Simulation summary

1. tetragonal GeO2, tantalum replacing germanium, site fraction 1/8: HSE06 calculated largest spacing between adjacent energy levels near the Fermi level 3.006 eV, total spin moment ms of the cell 1 μ_B; vs expt.: undoped GeO2 (rutile, P42/mnm): band gap = 4.68 eV
2. FeCoAl2, (110)-oriented film, ca. 8 Å thick, outermost cobalt exchanged for iridium: PBEsol electronic density of states near the Fermi level (within about 0.2 eV) 0.949 states/eV per atom, spin polarization P close to the Fermi level -41.55 %, largest on-site spin moment 1.861 μ_B
3. ordered InP0.5As0.5 (100) surface (#29), 10.9 Å thick: HSE06 calculated band gap 1.1 eV
4. MnAu8Cu2 (#12): vdW-DF2 (remark: doubtful: it includes the strain energy of another functional's geometry) heat of formation 0.2 eV atom⁻¹